Computed values

Calculations on the (010) surface of Eu2AuGe3 in Fmmm (top layer 2 Eu, then AuGe3) with r2SCAN yield a work function φ of 2.96 eV.
With r2SCAN, we obtain for the (10-10) surface of TbPdIn in P-62m (top layer half a layer of TbPdIn, then In) a work function φ of 3.85 eV.
Calculations on the (211) surface of Ca3Ni4In4 in I-43m (top layer In, then 2 In) with r2SCAN yield a work function φ of 3.69 eV.
With r2SCAN, we obtain for the (001) surface of Mo3CoB3 in Cmcm (top layer Co, then MoB) a work function φ of 4.52 eV.